| formula | case | theory | remark | ¹⁷O QCC (C_Q) [MHz] |
|---|---|---|---|---|
| a-InGaZnO4 at a low density of 5.53 g/cm³ | O atom (bonded to 2 In and 2 Zn; to 2 In and 1 Zn without the defect; 2.74 Å from the defect) at interstitial H (charge -1; as H on metal; nearest metals In at 1.8 Å, In at 2.1 Å, Zn at 2.9 Å, In at 3.4 Å and In at 3.5 Å) | LAK on r2SCAN geometries | such values missed their lab check; a learned potential made the glass; usually not the lowest form at this charge | -3.51 |